DFT results

Crystal, Case, Functional, NQCC of ¹¹⁵In [MHz], net spin within the atom's Voronoi cell [electrons]
bixbyite In₂O₃, "Ir_In defect, charge +1, spin 1/2, on the In site with 6 O at a mean 2.18 Å, about Ci symmetry, nucleus: In with 6 O at 2.13 to 2.26 Å, 3.35 Å from the atom with the most spin, mean of 2 alike", PBEsol on HSE06 geometries, 150, -0.001